Computed values

With DFT-r2SCAN, we obtain for Ca6In5Sn (Cmmm) a number of electrons in occupied 5p states per Sn atom of 3.6 and a band center ε_5p − E_F of occupied Sn states of -1.83 eV.
Calculations on Ti3RuIr2 (P4/mmm) with DFT-r2SCAN yield an ε″ (interband, 0.5 eV) of 48, an ε″ (interband, 0.75 eV) of 33, an ε″ (interband, 1 eV) of 26, an ε″ (interband, 1.25 eV) of 23, an ε″ (interband, 1.5 eV) of 21 and an ε″ (interband, 2 eV) of 27.
Calculations on Ti2Ni2Sn (P4/mbm) with DFT-r2SCAN yield a shortest Ni–Ni distance of 2.44 Å, a NN Ti–Ni separation of 2.55 Å and a NN Ni–Sn separation of 2.70 Å.
With DFT-r2SCAN, we obtain for Cu4AuZn3 (Pmma) a bandgap calculated with spin–orbit coupling (SOC) of 0.00 eV.
Calculations on BaNi4Ga6 (P-6m2) with DFT-r2SCAN yield a cell volume per atom of 16 Å³/atom.
Calculations on Ca2(BO3)Cl (P21/c) with DFT-r2SCAN yield a number of electrons in occupied 2p states per B atom of 1.0, a centre of gravity of the occupied B 2p states with respect to the top of the valence band of -3.94 eV, a number of electrons in occupied 2p states per O atom of 5.1, a centre of gravity of the occupied O 2p states with respect to the top of the valence band of -2.25 eV, a number of electrons in occupied 3p states per Cl atom of 5.7 and a centre of gravity of the occupied Cl 3p states with respect to the top of the valence band of -2.33 eV.
Calculations on SrNpIrO6 (P-31c) with DFT-HSE06 yield a calculated minimum direct energy gap of 1.67 eV.
Calculations on CaMgAu6 (Pmm2) with DFT-r2SCAN yield an interband ε_2 averaged over 800–2500 nm of 44.